DFT results

thermal ALD of Rh on Rh(111) from Rh(Me-amd)(CO)2, then HI, then H2, doses: 10 Pa for 2 s then 100 Pa for 10 s then 100 Pa for 10 s, with 5 s purges, Me-amd: N,N'-dimethylacetamidinate by a mean-field microkinetic model on RPBE//rev-vdW-DF2 (worse than guessing on published processes) (remark: this model missed its lab check; the model has no sink for the precursor's carbon, so any that stays limits growth; self-limited growth, with solid C favoured; growth that counts as self-limited may still rise with the dose) => net per-cycle Rh growth at 400 °C 29 atoms/nm²
thermal ALD of RhSi on Si-terminated MnP-type RhSi(011) (b < a < c) using RhCl3 followed by SiH3CH3, doses: 10 Pa for 2 s then 100 Pa for 10 s, with 5 s purges by a mean-field microkinetic model on r²SCAN+rVV10//rev-vdW-DF2 (worse than guessing on published processes) (remark: this model missed its lab check; growth from the precursor alone may be false; saturation is unsure, as dense layers rebuild the surface; self-limited growth, with solid C favoured; the amount may depend on the film's assumed reach) => net per-cycle Rh growth at 200 °C 4.2 atoms/nm², net per-cycle Si growth at 200 °C 3.5 atoms/nm²